{"compound": "RhNi3Se8 (rhodium nickel selenide)", "space_group": "P-3m1", "method": "DFT-LDA", "density of states within about 0.4 eV of the Fermi energy [states/eV per atom]": 0.436}
{"compound": "Mn2Ge", "space_group": "P63/mmc", "system": "(10-10) surface, 10.7 Å film", "method": "r2SCAN meta-GGA", "net magnetization [μB/atom]": 2.08}
{"compound": "MgZnIn4O8 (magnesium zinc indium oxide)", "space_group": "R3m", "system": "neutral Vac_O defect (next to 2 In, 1 Mg and 1 Zn), 28-atom cell", "method": "HSE06 hybrid DFT", "mean radial displacement of the defect's first coordination shell (positive outward) [Å]": 0.040, "maximum host-atom displacement [Å]": 0.249}
{"compound": "Sn3Ge3Si2", "space_group": "R3m", "system": "neutral Vac_Sn defect (next to 1 Ge and 3 Sn), 32-atom cell, from the pure elements", "method": "r2SCAN meta-GGA", "defect formation energy [eV]": 0.48}
{"compound": "Cu5Si (copper silicide)", "space_group": "Cm", "system": "neutral Si_Cu defect (site 3 of 5), 36-atom cell", "method": "HSE06 hybrid DFT", "density of states within about 0.4 eV of the Fermi energy [states/eV per atom]": 0.216}
{"compound": "MgMoN2 (magnesium molybdenum nitride)", "space_group": "P63/mmc", "system": "Sc_Mg defect, 1 in 8", "method": "HSE06 hybrid DFT", "computed E_gap (HOMO-LUMO) [eV]": 0.000}
{"compound": "Hg3ZnSe2Te2", "space_group": "R3m", "method": "MACE-MPA-0 (machine-learned potential)", "minimum optical phonon frequency ω_min at the Γ point (imaginary modes negative) [cm⁻¹]": 21.47}
{"compound": "Ag4TeSeS6", "space_group": "P1", "method": "MS1", "remark": "doubtful: it includes the strain energy of another functional's geometry", "mixing enthalpy with respect to Cc Ag2TeS3 and Cc Ag2SeS3 [meV/atom]": 2.073}
{"compound": "Zr3Pt2NiGe3 (zirconium platinum nickel germanide)", "space_group": "Imm2", "method": "r²SCAN+rVV10", "conduction-band effective mass [mₑ]": 0.94}
{"compound": "Ba2PN3(001)", "space_group": "P-1", "system": "6.3 Å film", "method": "r2SCAN meta-GGA", "E_surf [J m-2]": 0.73}
{"compound": "CoNi2Au3Sn6", "space_group": "C2/m", "system": "(100) surface, 12.7 Å film", "method": "MACE-MPA-0 (machine-learned potential)", "E_surf [J m-2]": 0.93}
{"compound": "AgGa2Al5 intermetallic", "space_group": "C2/m", "method": "DFT (PBEsol)", "density of states within about 0.4 eV of the Fermi energy [states/eV per atom]": 0.354}
{"compound": "Sr8Ca intermetallic", "space_group": "I4/mmm", "system": "(001) surface plane, 11.8 Å film", "method": "r2SCAN meta-GGA", "mean NN distance [Å]": 4.165, "slab thickness between the outermost nuclei [Å]": 9.098, "min. internuclear distance [Å]": 4.093}
{"compound": "CoAl2 intermetallic", "space_group": "Fm-3m", "method": "BEEF-vdW", "computed band gap [eV]": 0.00}
{"compound": "Pd12CuIn3 intermetallic", "space_group": "P4/mmm", "system": "Sn_In defect (site 1 of 2), 1 in 6", "method": "r2SCAN meta-GGA", "energy of substitution [eV]": -0.08}
{"compound": "Al3Ga3S6TeSe2", "space_group": "Cm", "method": "r2SCAN meta-GGA", "reciprocal of the direction-averaged inverse hole effective mass [mₑ]": 0.751, "mixing enthalpy with respect to Cm AlGaS2Se and Cm AlGaS2Te [meV/atom]": 1.34}